DFT results

Q: What does r²SCAN+rVV10//rev-vdW-DF2 give for CH3CH2I* → CH2CH2I* + H* on Ru(0001) already carrying 11.8 × 10¹⁴ F adatoms/cm² (supercell area of 1.02 nm²) (remark: not checked against measurements)?
A: The surface reaction energy ΔE, each adsorbate in its own cell is 1.67 eV.